Simulation summary

Task: estimate the r2SCAN result for MgPb3TeS2Se (space group No. 1) (remark: doubtful: it includes the strain energy of another functional's geometry).
Answer: ΔE_mix vs. Cm MgPb3S3Se and Cm MgPb3Te3Se 37.38 meV per atom